{"formula": "Se2Sn", "sg": "I-42d, tetragonal", "xc": "HSE", "calculated band gap [eV]": 2.20, "lab value": "Se2Sn (P-3m1): band gap = 1.0 eV"}
{"formula": "ordered MnPS1.5Se1.5", "sg": "Cm, monoclinic", "case": "biaxially strained by -1.5% in the (001) plane", "xc": "PBE0", "magnetic moment [μB/atom]": 0.00}
{"formula": "N4Si3", "sg": "Fd-3m, cubic", "case": "using the Ge3N4 cell parameters", "xc": "B3LYP", "calculated band gap [eV]": 4.47, "lab value": "unstrained N4Si3 (amorphous): band gap = 5.0 eV (stoichiometric)"}
{"formula": "HgY", "sg": "Pm-3m, cubic", "xc": "GGA-PBEsol", "remark": "without LO-TO splitting", "ω_max(Γ) [cm^-1]": 100}
{"formula": "NbO4V", "sg": "Cmmm, orthorhombic", "xc": "BLYP", "magnetic moment [μB/atom]": 0.30}
{"formula": "ordered W0.8Mo0.2", "sg": "R-3m, rhombohedral", "case": "(0001) in-plane biaxial strain of +2%, no out-of-plane cell relaxation", "xc": "PET-OMAD-S (machine-learned potential)", "softest optical mode frequency at q = 0 (negative if unstable) [cm^-1]": 146.4}
{"formula": "ScSbSe2Te", "sg": "R3m", "xc": "PET-OMat-S+D3(BJ) (machine-learned potential)", "mean atomic volume [Å³ per atom]": 26.0}
{"formula": "ordered Ba0.5Ca0.5SnO3", "sg": "P4/mmm, tetragonal", "xc": "GGA-PBEsol", "VRH shear modulus G [GPa]": 87.62, "Hill-averaged Young's modulus [GPa]": 221.5, "second-order elastic constant C11 [GPa]": 296.9, "second-order elastic constant C12 [GPa]": 91.32, "second-order elastic constant C13 [GPa]": 82.37, "second-order elastic constant C33 [GPa]": 302.6}
{"formula": "FeCl2", "sg": "R-3m", "case": "+1.5% biaxial strain in the (0001) plane", "xc": "rev-vdW-DF2", "out-of-plane strain ε_⊥ for the (0001) orientation [%]": -0.982}
{"formula": "3C-AlN", "case": "biaxially strained by +1.5% in the (111) plane", "xc": "PET-MAD-S 1.6 (machine-learned potential)", "strain energy [meV atom⁻¹]": 6.866, "half-trace of the in-plane stress tensor (compression negative) [GPa]": 6.915}
{"formula": "BiFO", "sg": "Pbcm, orthorhombic", "xc": "LDA", "formation energy per atom [eV per atom]": -1.87}
{"formula": "ScNbN2O", "sg": "Cmmm", "case": "+2% uniaxial strain along [010]", "xc": "GGA-PBE", "softest optical mode frequency at q = 0 (negative if unstable) [cm^-1]": 85.45, "average electronic part of the relative permittivity": 6.407, "long-wavelength refractive index n_∞ averaged over polarisation directions": 2.531}
{"formula": "BFeNi2W3", "sg": "Fd-3m, cubic", "xc": "GGA-PBE", "formation energy per atom [eV per atom]": -0.04}
{"formula": "SnZnSe2", "sg": "R3m", "xc": "HSE06@PBE", "calculated E_g^dir [eV]": 1.010}
{"formula": "BiLi3S3", "sg": "R3c, rhombohedral", "case": "at 10 GPa", "xc": "GGA-PBEsol", "relative volume variation [%]": -20.16}
{"formula": "Pd2CuSn", "sg": "Pmm2", "xc": "GGA-PBEsol", "mean atomic volume [Å³ per atom]": 15.1}